{"compound": "amorphous Al2O3 with 7.2×10¹⁴ OH/cm²", "system": "H2 adsorbed on a full inhibitor layer of aniline (bound by aniline + OH* → C6H6N* + H2O; 4.5 per nm²), at a gas pressure of 10 Pa, in a 1.11 nm² simulation cell", "method": "transition-state theory on optB88-vdW//r2SCAN+rVV10", "remark": "r2SCAN+rVV10 missed its lab check on layers' densities and losses; one patch of a glass that a learned potential made; the slab has a lower form", "log10 of the equilibrium site occupancy (fraction of sites) by the intact molecule at 250 °C, neglecting reactions": -8.7}
{"compound": "CdF2(111)", "system": "reaction CdCl* + F* → Cd vacancy + CdFCl(g) at a top Cd atom (originally bonded to 7 F), 1.50 nm² cell", "method": "ωB97M-V//r2SCAN+rVV10", "remark": "not checked against measurements", "ΔE_des of the etch product [eV]": 4.61}
{"compound": "amorphous In-Zn oxide (In:Zn = 1:1)", "system": "O atom (bonded to 1 In and 2 Zn at 1.86 to 2.02 Å), defect-free, quenched sample 1", "method": "r2SCAN meta-GGA", "remark": "such values missed their lab check; a learned potential made the glass", "electric quadrupole coupling constant C_Q of the O-17 nucleus [MHz]": 4.14, "quadrupolar asymmetry": 0.62}
{"compound": "Si-face 4H-SiC(0001) with 1 ML of H in on-top sites", "system": "O atom (in OH; bonded to H, and to Si of the surface; donating an H bond to N) of reacted N2O (split into N2 (with no bond to the surface) and OH (with H from the slab, on Si)), areal coverage of 1.02 per square nanometer", "method": "PBEsol ΔSCF on r2SCAN+rVV10 geometries", "remark": "other products may be lower", "O 1s binding energy (referenced to the vacuum level of the adsorbate-free surface, calibrated to one measured line) [eV]": 537.12}